First-principles data

ωB97M-V//r2SCAN+rVV10 predicts that the reaction HfBr3* + F* + SiBr4(g) → HfBr4* + SiFBr3(g) at a top Hf atom (originally bonded to 6 F; already out on the surface, 6.3 Å from its lattice site) on fluorinated monoclinic HfO2(-111), with 18.3 F per nm² (in a rebuilt form of the surface, 1.31 nm² cell) (remark: not checked against measurements; a state may be metastable; the surface has many rebuilt forms, and lower ones may exist; the surface is metastable, as it has a lower form) has a reaction energy of the ligand's uptake of -0.03 eV.
HSE06-D3(BJ)//r2SCAN+rVV10 predicts that the reaction Al(dmae)2* + F* + Hdmae(g) → Al(dmae)3* + HF(g) (dmae = 2-dimethylaminoethoxide) at a top Al atom (originally bonded to 6 F) on α-AlF3(01-12) at its sixfold site (1.92 nm² cell) (remark: not checked against measurements; a state may be metastable; crowded by its periodic images) has a reaction energy of the ligand's uptake of 0.26 eV.
RPBE//r2SCAN+rVV10 gives the reaction Ti* + Hacnac(g) → Ti(acnac)* + H* (on O) (acnac = 4-iminopent-2-en-2-olate) at a top Ti atom (originally bonded to 5 O) on bare anatase TiO2(101) surface (1.55 nm^2 surface supercell) (remark: not checked against measurements; a state may be metastable) a reaction energy of the ligand's uptake of 0.27 eV.
r2SCAN+rVV10 gives the reaction Sn(C2H5)3* + F* + Zn(C2H5)2(g) → Sn(C2H5)4* + ZnF(C2H5)(g) at a top Sn atom (originally bonded to 5 O and 1 F) on fluorinated rutile SnO2(110), with 9.3 F per nm² (1.29 nm² cell) (remark: not checked against measurements; a state may be metastable; sensitive to the slab's thickness) a reaction energy of the ligand's uptake of 1.29 eV.
ωB97M-V//r2SCAN+rVV10 predicts that the reaction HfH3* + F* + SiH4(g) → HfH4* + SiH3F(g) at the added Hf atom (originally bonded to 6 F) on HfF4(100) slab with one more HfF4 unit (1.52 nm^2 surface supercell) (remark: not checked against measurements) has a reaction energy of the ligand's uptake of 0.35 eV.
ωB97M-V//r2SCAN+rVV10 gives the reaction La(dmae)2* + Cl* + Hdmae(g) → La(dmae)3* + HCl(g) (dmae = 2-dimethylaminoethoxide) at a top La atom (originally bonded to 8 Cl) on (10-10) surface of LaCl3 (1.96 nm^2 surface supercell) (remark: not checked against measurements) a reaction energy of the ligand's uptake of 0.38 eV.
rev-vdW-DF2//r2SCAN+rVV10 gives the reaction In(tfac)2* + F* + Htfac(g) → In(tfac)3* + HF(g) (tfac = trifluoroacetylacetonate) at a top In atom (originally bonded to 6 F) on InF3(01-12) (1.17 nm² cell) (remark: not checked against measurements; a state may be metastable; crowded by its periodic images) a reaction energy of the ligand's uptake of 1.03 eV.
r2SCAN+rVV10 gives the reaction GaCl3(N2H4)* + N2H4(g) → GaCl3(N2H4)2* at a top Ga atom (originally bonded to 3 O) on bare β-Ga2O3(010) (1.37 nm² cell) (remark: not checked against measurements; a state may be metastable; the surface is metastable, as it has a lower form) a reaction energy of the ligand's uptake of -1.32 eV.
r2SCAN+rVV10 gives the reaction CaBr* + F* + HBr(g) → CaBr2* + HF(g) at a top Ca atom (originally bonded to 7 F) on (111) surface of CaF2 (1.52 nm^2 surface supercell) (remark: not checked against measurements; a state may be metastable) a reaction energy of the ligand's uptake of -0.13 eV.
RPBE//r2SCAN+rVV10 gives the reaction Cu* + Cl* + iPrOH(g) → Cu(OiPr)* + HCl(g) at a top Cu atom (originally bonded to 3 Cl) on CuCl(110) (1.60 nm² cell) (remark: not checked against measurements; the whole slab distorted, so it may not be the real surface) a reaction energy of the ligand's uptake of 1.18 eV.
ωB97M-V//r2SCAN+rVV10 predicts that the reaction Zn* + F* + Htfac(g) → Zn(tfac)* + HF(g) (tfac = trifluoroacetylacetonate) at a top Zn atom (originally bonded to 5 F) on (110) surface of ZnF2 (1.65 nm^2 surface supercell) (remark: not checked against measurements) has a reaction energy of the ligand's uptake of -0.45 eV.
HSE06-D3(BJ)//r2SCAN+rVV10 predicts that the reaction GaBr2* + F* + SiBr4(g) → GaBr3* + SiFBr3(g) at a top Ga atom (originally bonded to 6 F) on GaF3(01-12) (6-fold coordinated site) (2.01 nm^2 surface supercell) (remark: not checked against measurements; a state may be metastable) has a reaction energy of the ligand's uptake of 0.18 eV.
rev-vdW-DF2//r2SCAN+rVV10 gives the reaction Si(dmae)* + Hdmae(g) → Si(dmae)2* + H* (on O) (dmae = 2-dimethylaminoethoxide) at a top Si atom (originally bonded to 4 O) on amorphous SiO2 (1.4 free OH per nm²) (1.45 nm^2 surface supercell) (remark: not checked against measurements; a state may be metastable; another Si also takes a fifth neighbour, which the equation doesn't show; one patch of a glass that a learned potential made; the site is in a strained three-membered ring; the surface is metastable, as it has a lower form) a reaction energy of the ligand's uptake of -0.92 eV.
r2SCAN+rVV10 predicts that the reaction Hf* + F* + HNMe2(g) → Hf(NMe2)* + HF(g) at a top Hf atom (originally bonded to 6 F) on amorphous HfOF2 (1.39 nm² cell) (remark: not checked against measurements; one site of one small amorphous model) has a reaction energy of the ligand's uptake of 0.76 eV.
rev-vdW-DF2//r2SCAN+rVV10 predicts that the reaction Cd* + F* + H(Me2amd)(g) → Cd(Me2amd)* + HF(g) (Me2amd = N,N'-dimethylacetamidinate) at a top Cd atom (originally bonded to 7 F) on CdF2(111) (1.50 nm² cell) (remark: not checked against measurements; a state may be metastable) has a reaction energy of the ligand's uptake of 0.16 eV.
RPBE//r2SCAN+rVV10 predicts that the reaction Li* + en(g) → Li(en)* (en = ethylenediamine) at a top Li atom (originally bonded to 5 F) on (100) surface of LiF (1.18 nm^2 surface supercell) (remark: not checked against measurements) has a reaction energy of the ligand's uptake of 0.00 eV.
ωB97M-V//r2SCAN+rVV10 gives the reaction Y(OCH3)* + F* + Si(CH3)3(OCH3)(g) → Y(OCH3)2* + SiF(CH3)3(g) at a top Y atom (originally bonded to 8 F) on (010) surface of YF3 (1.66 nm^2 surface supercell) (remark: not checked against measurements) a reaction energy of the ligand's uptake of -0.02 eV.